First-principles data

M06-SX gives B2CdO6Pb (R-3, no. 148) ((10-10) biaxial strain, ε = -1.2%) a calculated direct gap E_g,dir of 3.982 eV.
PET-MAD-S 1.6 (machine-learned potential) gives GaLu2Te (R-3m, no. 166) a lowest zone-centre optic mode frequency (negative when imaginary) of 80.93 1/cm.
HSE predicts that BRu (P63/mmc, no. 194) has a lowest zone-centre optic mode frequency (negative when imaginary) of 191.5 1/cm.
r2SCAN+rVV10 predicts that Cd3Cl2IN (Pm, no. 6) has a lowest zone-centre optic mode frequency (negative when imaginary) of 16.10 1/cm.
PET-OMAD-S (machine-learned potential) gives AlIn2 (C2/m, no. 12) a lowest zone-centre optic mode frequency (negative when imaginary) of 44.77 1/cm.
r²SCAN gives LiNbO3-type GeO3Zn (-2% axial strain in the [11-20] direction) a strain energy of 4.012 meV/atom and a uniaxial normal stress (compression negative) of -6.725 GPa.
DFT-LDA predicts that Xe (P63/mmc, no. 194) (under 1.5 GPa) has a lowest zone-centre optic mode frequency (negative when imaginary) of 35.80 1/cm.
HSE gives HfNi2Ga (Fm-3m) (on the lattice of TiNi2Ga) (remark: doubtful: the cells may be in different spin or electronic states, so their differences needn't come from the stated change) a DOS near E_F (about ±0.2 eV) of 0.435 states/eV per atom.
PET-OMAD-S (machine-learned potential) gives GaSnTi4 (P-6m2, no. 187) an elastic constant C44 of 54.32 GPa, a Hill-averaged Poisson ratio of 0.303, a longitudinal sound speed in the polycrystalline material of 5.597 km s⁻¹, a transverse acoustic velocity v_T in polycrystalline form of 2.973 km s⁻¹ and an elastic-constant Debye temperature T_D of 386.7 K.
MACE-MPA-0 (machine-learned potential) gives ordered ZnS0.4Se0.6 (Imm2, no. 44) (-1.2% axial strain in the [010] direction) an atomic volume of 22 Å^3/atom.
GGA-PBEsol gives AgGe2NaPt (I-4m2, no. 119) a lowest zone-centre optic mode frequency (negative when imaginary) of 45.79 1/cm.
GGA-PBEsol predicts that C2NO3Y6 (C2/m, no. 12) has a DOS near E_F (about ±0.4 eV) of 0.136 states/eV per atom, a Hill-averaged shear modulus G_H of 106.9 GPa, a Hill-averaged Young's modulus of 259.2 GPa, a Γ-point frequency of the computational cell's topmost phonon branch of 554.8 1/cm, an excess enthalpy over a mechanical mixture of R-3m Y2NO and R-3m Y2CO of -31.82 meV/atom and a Hill-averaged Poisson ratio of 0.213.